Computed values

Task: estimate the DFT (PBEsol) result for AlGaLu<sub>2</sub>O<sub>6</sub> (space group R3) (remark: doubtful).
Answer: hole effective mass m<sub>h</sub>* harmonically averaged over directions 1.771 m_0